We ran r2SCAN on Pt2CrTe2 [R3m] and found that its density is 9.59 g/cm³, its energy above competing phases is 308 meV/atom, its cohesive energy is 4.02 eV/atom and its states at Fermi level is 0.47 per eV per atom.